First-principles data

YAsTe (Pnma) by HSE06 hybrid DFT → calculated least direct gap 0.60 eV
Hf2VAl3 (R-3m) by r2SCAN meta-GGA → net moment 0.0 μB/atom
Ti4Al2CO (P-3m1), spin-orbit: if heavy by phonons alone in r2SCAN, at 300 K → phonon-limited resistivity at 300 K 37.02 μΩ cm, mean free path of electrons at 300 K in r2SCAN, with any correction for spin-orbit coupling 7.9 nm
CrAl3 (Pm-3m), element: Al by r2SCAN, with a core hole → mean Al 2p3/2 binding energy with a core hole 72.58 eV, range of the Al 2p3/2 binding energies over the sites 0.00 eV
(10-10)-oriented BaTiF6 surface (R-3m) by r2SCAN+U+rVV10 → surface energy 0.5 J/m2
LiSc4O5 (I4/m) by r2SCAN meta-GGA → bulk modulus 176 GPa
Ga2TiO5 (Cmcm) by r2SCAN+rVV10 → net moment 0.0 μB/atom
2H-CuScO2 (P6_3/mmc) by a model fitted to full electron-phonon transport (PBEsol, on bands fitted to HSE06's, with spin-orbit coupling) → best power factor with holes, as a mean over directions, by a model fitted to full matrix elements 16 μW/(cm K²)
InAlN2 (Pmc21) by DD-r2SCANH with spin-orbit coupling → calculated band gap 3.0 eV; vs measured: Al0.5In0.5N (alloy, wurtzite, P63mc): optical gap 2.56 eV (film, sputtered on sapphire, degenerate n-type 10^20-10^21 cm-3, Burstein-Moss shifted)
(11-1)-oriented Rh2In5 surface (C2/m) by r2SCAN+rVV10 → surface energy 1.2 J/m2
Hf2NbC3 (Immm) by r2SCAN meta-GGA → volume 12 Å³/atom
Hf6PtC4 (Cmcm) by Boltzmann equation in r2SCAN+rVV10 (remark: without scattering by electrons; metallic, and in good metals electrons carry most of the heat; the lattice part leaves out scattering by electrons, so may be too high) → ratio of the best direction's lattice thermal conductivity to the worst's at 300 K by the Boltzmann equation in r2SCAN 2.45, lattice thermal conductivity in its worst direction at 300 K by the Boltzmann equation in r2SCAN 9.02 W/(m K), mean lattice thermal conductivity at 300 K by the Boltzmann equation in r2SCAN 14.88 W/(m K), mean lattice thermal conductivity in r2SCAN with dispersion forces at 300 K in grains of 20 nm 4.38 W/(m K)
beta-PbTeO3 by r2SCANh → calculated band gap 3.9 eV
(103)-oriented Zr2Ga surface (I4/mcm) by r2SCAN meta-GGA → surface energy 2.0 J/m2
Sr3Ni6Si2P4 (Immm) by r2SCAN meta-GGA → energy of formation -0.8 eV/atom
Ba2TeF2 (P-3m1) by r2SCAN meta-GGA → energy of formation -3.3 eV/atom
In2Te2S (Imm2) by r2SCAN meta-GGA → energy of formation -0.5 eV/atom
Zn2(PO4)(OH) (P-1), (001) surface by r2SCAN meta-GGA → surface energy 0.3 J/m2
Sc3As2Te (I4/mmm) by the Boltzmann equation for a metal (on r2SCAN's electron-phonon coupling, with PBEsol's spin-orbit correction) → mean free path of electrons at 300 K in r2SCAN, with any correction for spin-orbit coupling 9.9 nm, phonon-limited resistivity at 300 K in r2SCAN, with any correction for spin-orbit coupling 21.62 μΩ cm, resistivity at 300 K of a square wire 8 nm wide in r2SCAN, with any correction for spin-orbit coupling 39.5 μΩ cm, Drude lifetime of the electrons at 300 K in r2SCAN, with any correction for spin-orbit coupling 14.9 fs, ratio of the highest to the lowest resistivity by direction in r2SCAN, with any correction for spin-orbit coupling 1.09, phonon-limited resistivity at 300 K along the best direction in r2SCAN, with any correction for spin-orbit coupling 21.03 μΩ cm
Ti5Mo3 (R-3m) by r2SCAN meta-GGA (remark: the magnetic order is undecided) → net moment 0.1 μB/atom
Bi2CdO2Se2 (P42/nmc) by phonons at Γ and the response to a field (r2SCAN+rVV10) → polar phonon's effective energy 27 meV
SnO2 (P3121) by HSE06 hybrid DFT → net moment 0.0 μB/atom
Ti3Sn7O20 (Cmmm) by r2SCAN meta-GGA → electronic permittivity 4.80, lowest optical vibration at Γ 76 cm⁻¹, highest vibration at Γ, with the longitudinal shift 772 cm⁻¹, mean frequency of the polar vibrations 265 cm⁻¹
Ba3Tl4Pb7 (C2/m) by r2SCAN meta-GGA → density 9.21 g/cm³, energy above competing phases 24 meV/atom, cohesive energy 2.83 eV/atom, states at Fermi level 0.38 per eV per atom
KGdThTe6 (Amm2) by HSE06 hybrid DFT → calculated band gap 0.4 eV
(311)-oriented ZnAl5O8 surface (F-43m) by r2SCAN meta-GGA (remark: perhaps lowered by a distortion) → surface energy 0.0 J/m2
Ge2Te3 (C2/m) by r2SCAN meta-GGA → density 4.51 g/cm³, energy above competing phases 21 meV/atom, cohesive energy 2.95 eV/atom
Ba2Sc2O5 (Ima2), temperature: 300 by r2SCAN meta-GGA → lattice thermal conductivity along c at 300 K by the Boltzmann equation in r2SCAN 3.83 W/(m K)
W2SiB2 (P4/mbm) by r2SCAN meta-GGA → energy of formation -0.1 eV/atom
MgHgTe2 (R3m) by r2SCANh → calculated band gap 1.1 eV
Ba2TaO4 (I4/mmm) by r2SCAN meta-GGA → least plasma energy over polarisations 2.44 eV, ratio of the second-greatest to the greatest of the three principal plasma energies 1, share of sunlight that a flat surface absorbs 56 %, transmittance of daylight through a film 10 nm thick 95 %, plasmonic quality −ε1/ε2 at 633 nm 0.00, reflectance at 633 nm 15 %
La3ZnCl3 (I4_132) by r2SCAN, for the best-conducting or the mean polarisation (remark: above a zero of ε1 at 0.78 eV that is too damped to count) → energy of the lowest plasmon for the best-conducting or the mean polarisation 10.72 eV